| Formula | Space group | System | Functional | Remark | Result |
|---|---|---|---|---|---|
| delafossite CuInO2 | - | Nb-on-In substitution (NbIn), 25% Nb | PBEsol+SOC | doubtful: the moment doesn't fit the electron count, so bands are partly filled on this k-mesh | net spin magnetization integrated over the cell 1.347 μ_B; largest on-site spin moment 0.936 μ_B; magnitude of the largest atomic orbital magnetic moment 0.070 μ_B |
| SiC | P3m1 | Zn-on-Si substitution (ZnSi) (site 4 of 5), 1 in 20 | LDA | doubtful: the moment doesn't fit the electron count, so bands are partly filled on this k-mesh | net spin magnetization integrated over the cell 0.615 μ_B; largest on-site spin moment 0.115 μ_B |
| YBiV2O8 | I-4m2 | H-on-O substitution (H_O) (site 2 of 2), 4.17% H | r2SCAN+D3(BJ) | - | net spin magnetization integrated over the cell 1 μ_B |
| In5GaP3Sb3 | P3m1 | Sn-on-Sb substitution (SnSb) (site 1 of 3), 1 in 9 | HSE06 | doubtful | net spin magnetization integrated over the cell 0.492 μ_B; largest on-site spin moment 0.116 μ_B |
| Cs3Cl2Br | P-3m1 | O-on-Cl substitution (OCl), 1 in 8 | r2SCAN | - | net spin magnetization integrated over the cell 1.002 μ_B |
| Fr2GeP2 | Ibam | Nb-on-Ge substitution (NbGe), 25% Nb | SCAN | - | net spin magnetization integrated over the cell 1 μ_B; largest on-site spin moment 0.715 μ_B |
| Hf2ZrS3Se3 | P31m | neutral Cu interstitial (Cu_i), 27-atom cell | DD-RSH-CAM | doubtful | net spin magnetization integrated over the cell 0.000 μ_B; largest on-site spin moment 0.000 μ_B |
| Ga4Al2BP7 | R3m | neutral Ga vacancy (VGa) (site 3 of 4), 56-atom cell | r2SCAN | doubtful: the moment doesn't fit the electron count, so bands are partly filled on this k-mesh | net spin magnetization integrated over the cell 1.219 μ_B; largest on-site spin moment 0.367 μ_B |
| AgCrTiS4 | I212121 | Sb substituting for Ti, 1 in 4 | r2SCAN | doubtful | net spin magnetization integrated over the cell 11 μ_B |
| K2FeC4O4 | Fddd | Re-on-Fe substitution (ReFe), 1 in 4 | mBEEF | - | net spin magnetization integrated over the cell 1 μ_B; largest on-site spin moment 0.153 μ_B |
| CaMg6VO8 | P4/mmm | neutral Mg vacancy (site 3 of 3), 32-atom cell | PBEsol | - | net spin magnetization integrated over the cell 4 μ_B; largest on-site spin moment 1.615 μ_B |
| IrCoNiAl3 | P3m1 | Ru-on-Ni substitution (RuNi), 1 in 6 | PBEsol | doubtful | net spin magnetization integrated over the cell 2.579 μ_B |
| SnBi4S7 | P-3m1 | P-on-S substitution (PS) (site 2 of 4), 1 in 21 | rVV10 | doubtful | net spin magnetization integrated over the cell 0.331 μ_B; largest on-site spin moment 0.046 μ_B |
| L12 MnNi3 | Pm-3m | W-on-Ni substitution (WNi), 1 in 24 | PBEsol | doubtful | net spin magnetization integrated over the cell 34.47 μ_B |
| Ga2S2Te | I41md | W-on-Ga substitution (WGa), 1 in 16 | PBEsol | doubtful: a missing or small moment may come from starting with too little spin, or none | net spin magnetization integrated over the cell 1 μ_B; largest on-site spin moment 0.477 μ_B |
| CuFeBr2I2 | P1 | Se-on-I substitution (SeI) (site 1 of 2), 1 in 8 | PBEsol | - | net spin magnetization integrated over the cell 1 μ_B; largest on-site spin moment 3.466 μ_B |